Computed values

the hafnium tin oxide HfSnO4 in I41/a, tetragonal (at 12 GPa) was studied in PET-OMAD-S (machine-learned potential), where its volume per atom equals 11 Å3/atom. PbAs2O6 in P-31m (at 5 GPa) was studied in DFT-PBEsol, where its volume per atom equals 12 Å3/atom. Within DFT-r2SCAN, the strontium calcium niobium oxide SrCaNb2O6 in P4/mmm, tetragonal is found to have a volume per atom of 13 Å3/atom. Ba2ZrSnO6 in P4/mmm (P4/mmm order with 67% unlike pairs) was studied in DFT-PBEsol, where its volume per atom equals 14 Å3/atom.